We ran r2SCAN+rVV10 on the reaction SiH3CH3(g) → SiH2CH3* + H* (dissociative adsorption) at two neighbouring rebonded atoms at a step's foot (bare Si and bare Si) on clean Si(001)-2×1 with rebonded SB steps (4.73 nm² cell) (remark: the steps were kept buckled, though a level form with spins is lower in some methods) and found that its Si-Si distance at the transition state (a bond that the reaction forms) is 3.08 Å, its H-Si distance at the transition state (a bond that the reaction forms) is 1.74 Å, its Si-H distance at the transition state (a bond that the reaction breaks) is 1.67 Å and its lower bound on the transition state's imaginary frequency is 113 cm-1.